r²SCAN+rVV10 and PBEsol+U gives ZnMnTe2 in P-4m2 a maximum squared thickness-shear coupling factor of 0.1 %, a largest effective transverse piezoelectric coefficient of a clamped film of 0.08 C/m² and a largest piezoelectric energy harvesting (PEH) figure of merit of 0.06 GPa.
r²SCAN predicts that Sr₅NbN₅ in Pbcm, #57 (T/K = 600) has a frequency ω at which the normalized cumulative κL reaches 50% of 48 1/cm and a frequency ω at which the normalized cumulative κL reaches 90% of 148 1/cm.
HSE06+SOC predicts that holes in the valence band of antifluorite Mg₂Ge in Fm3̄m, #225 has a Seebeck coefficient at room temperature and a carrier concentration of 1e+18 cm⁻³ of 492 μV K⁻¹, a Seebeck coefficient at room temperature and a carrier concentration of 1e+19 cm⁻³ of 301 μV K⁻¹, a Seebeck coefficient at room temperature and a carrier concentration of 1e+20 cm⁻³ of 143 μV K⁻¹ and a Seebeck coefficient at room temperature and a carrier concentration of 1e+21 cm⁻³ of 44 μV K⁻¹.
r²SCAN predicts that Na₂Sb₂(C₂O₄)F₆ in C2/c, #15 has an rms vibrational amplitude of Na in the a direction at 298 K of 0.139 Å, an rms vibrational amplitude of Na in the b direction at 298 K of 0.132 Å, an rms displacement of Na along c at 298 K of 0.153 Å, an rms vibrational amplitude of Sb in the a direction at 298 K of 0.107 Å, an rms vibrational amplitude of Sb in the b direction at 298 K of 0.127 Å and an rms displacement of Sb along c at 298 K of 0.122 Å.
r²SCAN+rVV10 predicts that ordered Mg₀.₅Cd₀.₅Se in P4̄m2, #115 (T/K = 300) has a cubic-to-harmonic force ratio in percent at classical thermal displacements of 22, a 100 × τ_4ph⁻¹/τ_total⁻¹ for heat-carrying modes of 21 and a percentage of lattice thermal conductivity from wave-like tunnelling of 1.
r²SCAN gives MnSc₂ZrS₆ in R3, #146 (T/K = 300) an a-axis lattice thermal conductivity of 2.6 W/(m K), a κL,b of 2.6 W/(m K) and a lattice thermal conductivity along [001] of 3.1 W/(m K).
r²SCAN and r²SCAN+rVV10 predicts that Ba3PtSe2 in Immm has a static relative permittivity of 14.4.
r²SCAN predicts that monoclinic HfMo₂O₈ in C2/c, #15 (T/K = 600) has a cubic-to-harmonic force ratio in percent at classical thermal displacements of 19, a 100 × τ_4ph⁻¹/τ_total⁻¹ for heat-carrying modes of 29 and a percentage of lattice thermal conductivity from wave-like tunnelling of 41.